Formula, System, Theory, Remark, Energy relative to AbCaB CaBcA stacking [meV per unit cell], Distance from the top atomic plane of the lower layer to the bottom atomic plane of the upper layer [angstrom]
a parallel bilayer of Bi2Se3 midway between AbCaB CaBcA and AbCaB AbCaB stacking, "sites lettered from the bottom, anions in capitals", LDA, not checked against measurements, 67.43, 2.740